Simulation summary

According to r²SCAN, a Ge atom occupying a Ga lattice site (site 4 of 4) in Al$_2$Ga$_4$PSb$_5$ (P3m1, No. 156) (1/12 substitution) has a calculated HOMO-LUMO gap of 0.000 eV.